Calculated properties

alpha-magnesium sulphate was studied in PBEsol, where its arithmetic mean of the Voigt and Reuss shear moduli equals 52.08 GPa, its polycrystalline Young's modulus (Hill) equals 126.3 GPa, its νH equals 0.213, its vL (polycrystal) equals 6.879 km s⁻¹ and its polycrystalline transverse sound velocity equals 4.156 km s⁻¹.
Within HSE06, Sc3In3AlN7 (No. 160) (remark: doubtful: the step to a band edge, which was taken from another method's bands, may not hold here) is found to have a calculated bandgap energy of 1.75 eV.
Cu2MnSiS3Te (Cm) was studied in HSE06 (remark: not the ground state), where its hole effective mass (harmonic mean over directions) equals 0.730 m_e and its maximum local spin moment equals 4.488 μ_B.
NbCoMo4 (No. 65) was studied in PBEsol, where its lowest zone-center optical phonon frequency (negative if imaginary) equals 146.4 cm^-1.
Mg3Zn3S2TeSe3 (No. 8) was studied in PBEsol (remark: doubtful), where its hole effective mass (harmonic mean over directions) equals 0.554 m_e.
Sb2Al3P5 (No. 119) (P = 3 GPa) was studied in SCAN, where its V/N equals 22.4 Å³ per atom.
Within PBEsol, GaAl3N4 (No. 160) (P = 12 GPa) is found to have a lowest zone-center optical phonon frequency (negative if imaginary) of 123.4 cm^-1, an average lattice thermal conductivity at 300 K of 157.4 W/mK, a lattice thermal conductivity κ⊥ (normal to c) at 300 K of 199.2 W/mK and an average lattice thermal conductivity of the isotopically pure crystal at 300 K of 165.4 W/mK.
Within SevenNet-0 (machine-learned potential), yttrium orthoaluminate (No. 74) is found to have an elastic-constant Debye temperature TD of 619.2 K.
CuAgCoBr4 (No. 82) was studied in PBEsol, where its hole effective mass (harmonic mean over directions) equals 1.427 m_e, its arithmetic mean of the Voigt and Reuss shear moduli equals 7.38 GPa, its polycrystalline Young's modulus (Hill) equals 19.50 GPa, its highest Γ-point phonon frequency of the simulation cell equals 239.8 cm^-1, its maximum local spin moment equals 2.281 μ_B and its mixing enthalpy with respect to I-42m Cu2CoBr4 and I-42m Ag2CoBr4 equals -0.600 meV per atom.
Within PET-MAD-S 1.6 (machine-learned potential), orthorhombic Cu2GeSe3 (Imm2) (+1% biaxial strain in the (001) plane) (remark: without LO-TO splitting) is found to have a top zone-centre optical mode of 258 cm^-1.
Within r2SCAN, Ca6Al3GaAs8 (No. 1) is found to have a me* of 0.53 m_e.
Sr2CAs2ClBr (No. 8) (-1.5% strain along [010], no Poisson relaxation) was studied in HSE06, where its lowest zone-center optical phonon frequency (negative if imaginary) equals 36.46 cm^-1.
Ta2PdSb3 (No. 115) was studied in SCAN, where its calculated bandgap energy equals 0.00 eV.
Within GAM, TaTiC (No. 157) is found to have a V/N of 13.2 Å³ per atom.
Within PBEsol, La6MoS12 (No. 148) (remark: doubtful) is found to have a me* of 0.89 m_e.
Sn5PbAs6 (No. 8) was studied in r²SCAN+D3(BJ), where its average of the 4 shortest interatomic distances from the Pb site equals 2.772 Å.